r2SCAN+U predicts that BiFe$_2$InO$_6$ [R3, no. 146] has an effective valence band density of states (300 K) of 7.5e+19 cm⁻³, a separation of the two highest valence bands in the VBM spin channel of 0.58 eV and a separation of the valence-band edges of the two spin channels of 0.06 eV.